Calculated properties

Q: What does r2SCAN+rVV10 give for C12H14Cl2Te (P-1)?
A: The average QTAIM atomic volume of C is 11.2 Å3, the average QTAIM atomic volume of H is 6.8 Å3, the average QTAIM atomic volume of Te is 22.5 Å3 and the average QTAIM atomic volume of Cl is 32.4 Å3.